Simulation summary

PBEsol run on Cu₅AgAl₉ (C2) finished: average volume per atom = 14.2 Å^3/atom